Simulation summary

crystal, system, method, remark, co-adsorption energy of both molecules before reaction (negative if bound) [eV], reaction energy (from the separated reactants to the separated products) [eV], "reaction energy (from the separated reactants to the adsorbed products, before desorption) [eV]", desorption energy of the gaseous product [eV]
β-Si3N4(0001) with 6.0 NH2 and 6.0 NH per nm², "etch step (*N)2(*NH)SnF + HF(g) + H2O(g) → (*N)2SnF2···*NH2 + H2O(g) (HF adding across the Sn-N back bond (to *NH), with H2O as the proton's relay; Sn in place of the reacting Si atom), 1.50 nm² cell", RPBE//r2SCAN+rVV10, not checked against measurements, -0.77, -0.61, -0.70, 0.09